Calculated properties

1. NaBaHgBi (space group F-43m): r2SCAN cell length a 8.145 Å
2. MgHg4STe4 (space group I-4m2): HSE06 cell length a 4.559 Å, c-axis lattice parameter 31.77 Å, density ρ 6.886 g/cm³, mean nearest-neighbour (NN) spacing 2.756 Å, shortest interatomic distance d_min 2.639 Å
3. monoclinic Pt3Si, silicon-site tin, 1 out of 8: r2SCAN cell length a 7.800 Å, b-axis lattice constant 7.849 Å, c-axis lattice parameter 5.437 Å, average distance from the impurity site to the 6 nearest atoms 2.623 Å, change in average atomic volume 1.522 %
4. trigonal HgZn2S2Te (space group P3m1, #156): r2SCAN cell length a 4.077 Å, c-axis lattice parameter 20.38 Å
5. 1T-SiTe2 (space group P-3m1), Au substituting for Si, 5.56% Au: rVV10 cell length a 3.848 Å, c-axis lattice parameter 6.704 Å, average distance from the impurity site to the 6 nearest atoms 2.826 Å, change in average atomic volume 0.012 %
6. cubic MgZrRhZn (space group F-43m, #216): r2SCAN cell length a 6.457 Å
7. rhombohedral Cr2MoVO6 (space group R3, #146), chromium-site bismuth (site 2 of 2), 1 out of 8: PBEsol cell length a 4.861 Å, c-axis lattice parameter 14.60 Å, average distance from the impurity site to the 6 nearest atoms 2.285 Å, change in average atomic volume 5.249 %
8. 1T-TaS2: r2SCAN+D3(BJ) cell length a 3.365 Å, c-axis lattice parameter 5.923 Å, density ρ 7.006 g/cm³, mean nearest-neighbour (NN) spacing 2.465 Å, average nearest-neighbor distance around Ta (CN = 6) 2.465 Å [measured: a = 3.365 Å (1T), density 7.16 g/cm³ (1s, x-ray)]
9. Sn6Ge7Si3 (space group Pm): r2SCAN cell length a 7.307 Å, b-axis lattice constant 4.216 Å, c-axis lattice parameter 13.86 Å
10. hexagonal ZrCuGa (space group P-6m2, #187), zirconium-site scandium (site 1 of 2), 1 out of 12: r2SCAN cell length a 4.155 Å, c-axis lattice parameter 6.625 Å, average distance from the impurity site to the 14 nearest atoms 2.940 Å, change in average atomic volume 0.005 %
11. monoclinic Co4PtNi8 (space group C2/m, #12): r2SCAN cell length a 7.900 Å, b-axis lattice constant 3.501 Å, c-axis lattice parameter 10.39 Å, density ρ 10.44 g/cm³, mean nearest-neighbour (NN) spacing 2.453 Å, lattice angle β of the conventional cell 93.88 deg
12. trigonal W2Mo2S3Te5 (space group P3m1, #156): r2SCAN+rVV10 cell length a 3.398 Å, c-axis lattice parameter 27.08 Å
13. monoclinic Ga3AlP2Sb2 (space group Pm, #6): r2SCAN cell length a 6.706 Å, b-axis lattice constant 4.085 Å, c-axis lattice parameter 7.091 Å
14. rhombohedral AgSnBi (space group R-3m, #166): r2SCAN cell length a 4.510 Å, c-axis lattice parameter 30.07 Å, density ρ 8.193 g/cm³, mean nearest-neighbour (NN) spacing 2.849 Å, shortest interatomic distance d_min 2.773 Å
15. tetragonal Ca2IrPd3Sn4 (space group P-4m2, #115), tin-site indium (site 1 of 3), 1 out of 16: r2SCAN cell length a 4.383 Å, c-axis lattice parameter 11.37 Å, average distance from the impurity site to the 4 nearest atoms 2.748 Å, change in average atomic volume -0.089 %
16. tetragonal HfMoO4 (space group I4_1/amd, #141), molybdenum-site antimony, 1 out of 4: r2SCAN cell length a 5.025 Å, c-axis lattice parameter 10.07 Å, average distance from the impurity site to the 8 nearest atoms 2.228 Å, change in average atomic volume 1.984 %
17. hexagonal Nb4AlC2P (space group P-6m2, #187), aluminum-site germanium, 1 out of 4: r2SCAN cell length a 3.228 Å, c-axis lattice parameter 12.54 Å, average distance from the impurity site to the 12 nearest atoms 3.031 Å, change in average atomic volume -0.270 %
18. Ca2MnO4, (010) film, about 14 Å thick (on the ordered crystal's own axes): PBEsol cell length a 3.090 Å, b-axis lattice constant 5.641 Å, mean nearest-neighbour (NN) spacing 2.001 Å, thickness excluding van der Waals radii 12.61 Å
19. FrZnBi, (11-20) slab, thickness ≈ 9 Å: PBEsol cell length a 6.115 Å, b-axis lattice constant 8.126 Å, mean nearest-neighbour (NN) spacing 2.989 Å, thickness excluding van der Waals radii 7.557 Å
20. Hf2CrN3 (space group P-3m1), Mn substituting for Cr, 1 in 8: r2SCAN cell length a 3.159 Å, c-axis lattice parameter 14.93 Å, average distance from the impurity site to the 6 nearest atoms 2.230 Å, change in average atomic volume 0.803 %
21. orthorhombic In2Al2P3As (space group Cmm2, #35), aluminum-site iron, 1 out of 8: r2SCAN cell length a 8.090 Å, b-axis lattice constant 8.114 Å, c-axis lattice parameter 5.734 Å, average distance from the impurity site to the 4 nearest atoms 2.384 Å, change in average atomic volume -0.183 %
22. cubic HfRhNi4 (space group F-43m, #216), rhodium-site manganese, 1 out of 4: PBEsol cell length a 6.659 Å, average distance from the impurity site to the 16 nearest atoms 2.792 Å, change in average atomic volume 0.475 %
23. monoclinic Cs2Ge3Te5 (space group C2/m, #12), germanium-site thallium (6-fold site), 1 out of 9: r2SCAN cell length a 17.79 Å, b-axis lattice constant 4.421 Å, c-axis lattice parameter 11.33 Å, average distance from the impurity site to the 6 nearest atoms 3.312 Å, change in average atomic volume 0.973 %
24. InSnSb (space group P3m1): r2SCAN cell length a 4.325 Å, c-axis lattice parameter 5.495 Å
25. Sc2Au2Zn3 (space group C2/m): r2SCAN cell length a 9.472 Å, b-axis lattice constant 4.339 Å, c-axis lattice parameter 6.368 Å
26. rhombohedral LiVSe2 (space group R3m, #160), vanadium-site iron, 1 out of 7: r2SCAN (remark: doubtful) cell length a 3.548 Å, c-axis lattice parameter 20.00 Å, average distance from the impurity site to the 6 nearest atoms 2.601 Å, change in average atomic volume 7.143 %
27. rhombohedral Y4TeSe2 (space group R-3m, #166), selenium-site phosphorus, 25% P-doped: r2SCAN cell length a 4.060 Å, c-axis lattice parameter 40.22 Å, average distance from the impurity site to the 6 nearest atoms 2.789 Å, change in average atomic volume -0.389 %
28. tetragonal BeAg2GeSe4 (space group I-4, #82), selenium-site phosphorus, 1 out of 16: r2SCAN cell length a 5.911 Å, c-axis lattice parameter 10.42 Å, average distance from the impurity site to the 4 nearest atoms 2.311 Å, change in average atomic volume -1.081 %
29. monoclinic Ag4Zn (space group C2/m, #12), silver-site platinum, 1 out of 24: r2SCAN cell length a 8.888 Å, b-axis lattice constant 4.110 Å, c-axis lattice parameter 6.276 Å, average distance from the impurity site to the 12 nearest atoms 2.831 Å, change in average atomic volume -0.428 %
30. trigonal MgZn5Se4Te2 (space group P31m, #157): r2SCAN cell length a 7.172 Å, c-axis lattice parameter 6.804 Å
31. IrGe4 (space group P3121), As substituting for Ge (site 2 of 3), 1 in 24: r2SCAN cell length a 6.242 Å, c-axis lattice parameter 7.796 Å, average distance from the impurity site to the 4 nearest atoms 2.559 Å, change in average atomic volume -0.024 %
32. orthorhombic ordered Mg0.5Zn0.5O (space group C222, #21), zinc-site indium (site 2 of 2), 1 out of 12: r2SCAN cell length a 4.557 Å, b-axis lattice constant 13.82 Å, c-axis lattice parameter 4.585 Å, average distance from the impurity site to the 4 nearest atoms 2.096 Å, change in average atomic volume 1.895 %